Calculated properties

Al3CuSc2 [P-6m2] was studied in SG4, where its enthalpy of formation equals -0.43 eV/atom. Ga2CuAg [I-4m2] was studied in PET-OMat-S (machine-learned potential), where its enthalpy of formation equals 0.02 eV/atom. Within WC, Y2ZrC3 [I4/mmm] (remark: doubtful: it includes the strain energy of another functional's geometry) is found to have an enthalpy of formation of -0.31 eV/atom. TiVSi2 [Pmn21] was studied in r2SCAN, where its enthalpy of formation equals -0.61 eV/atom. BiInScO2 [I4mm] was studied in HSE06, where its enthalpy of formation equals -1.76 eV/atom. ordered AlP0.75Sb0.25 [P3m1] was studied in r2SCAN, where its enthalpy of formation equals -0.55 eV/atom. NiMoSi2 [Cm] was studied in PBEsol, where its enthalpy of formation equals -0.38 eV/atom. Within HSE06, ZnHg3PbS5 [R3m] is found to have an enthalpy of formation of -0.38 eV/atom. KSbTe2 [R3m] was studied in r²SCAN+D4, where its enthalpy of formation equals -0.59 eV/atom. Within LDA, ordered Al0.25In0.75P [Pm-3m] is found to have an enthalpy of formation of -0.08 eV/atom. Within OFR2, Ta8CoSi3 [P422] is found to have an enthalpy of formation of -0.50 eV/atom. Within LDA, MgCd2HgSSe3 [Pm] is found to have an enthalpy of formation of -0.67 eV/atom. Within GAM, PbGe4C [P3m1] is found to have an enthalpy of formation of 0.58 eV/atom. Ta2Hf2CN3 [Cmmm] was studied in GAM, where its enthalpy of formation equals -0.51 eV/atom. Ag2RbCsTe2 [P-3m1] was studied in SevenNet-0+D3(BJ) (machine-learned potential), where its enthalpy of formation equals -0.64 eV/atom. CdZnSr3Ba [Amm2] was studied in PBEsol, where its enthalpy of formation equals -0.16 eV/atom.